{"formula": "NaP2SbS6", "sg": "P2_1", "case": "Se incorporated on the S sublattice (site 5 of 6), 1 of 24 replaced", "xc": "vdW-DF-cx", "computed widest band gap in the vicinity of the Fermi level [eV]": 2.084, "computed ε(lowest unoccupied) − ε(highest occupied) [eV]": 2.084}
{"formula": "Bi3InO6", "sg": "R-3", "xc": "DFT-LDA", "computed widest band gap in the vicinity of the Fermi level [eV]": 2.169, "computed ε(lowest unoccupied) − ε(highest occupied) [eV]": 2.169}
{"formula": "Ge7Si3", "sg": "Cm", "case": "Al incorporated on the Si sublattice (site 1 of 3), 1 of 9 replaced", "xc": "DFT (r2SCAN)", "computed widest band gap in the vicinity of the Fermi level [eV]": 0.623, "computed ε(lowest unoccupied) − ε(highest occupied) [eV]": 0.000}
{"formula": "CaNi4O8", "sg": "R-3m", "xc": "hybrid DFT (HSE06)", "computed widest band gap in the vicinity of the Fermi level [eV]": 1.502, "computed ε(lowest unoccupied) − ε(highest occupied) [eV]": 1.502, "highest spin moment of any atom [μB]": 1.695}
{"formula": "GaAl3B2P6", "sg": "C2", "case": "Si substituting for P (next to 2 Al and 2 B), 1 in 18", "xc": "TPSSh", "remark": "doubtful", "computed widest band gap in the vicinity of the Fermi level [eV]": 0.430}
{"formula": "Cd4HgZnS6", "sg": "P3m1", "case": "neutral S-site vacancy (site 1 of 6), 36 atoms per supercell", "xc": "hybrid DFT (HSE06)", "computed widest band gap in the vicinity of the Fermi level [eV]": 1.709, "computed ε(lowest unoccupied) − ε(highest occupied) [eV]": 1.709}
{"formula": "In3N2P", "sg": "Cc", "case": "neutral O interstitial, 36 atoms per supercell", "xc": "HISS", "computed widest band gap in the vicinity of the Fermi level [eV]": 0.850, "computed ε(lowest unoccupied) − ε(highest occupied) [eV]": 0.850}
{"formula": "Cs2AsBr5", "sg": "I4mm", "case": "Ba incorporated on the Cs sublattice, 1 of 8 replaced", "xc": "hybrid DFT (HSE06)", "remark": "doubtful: a missing or small moment may come from starting with too little spin, or none", "computed widest band gap in the vicinity of the Fermi level [eV]": 3.131, "computed ε(lowest unoccupied) − ε(highest occupied) [eV]": 0.000}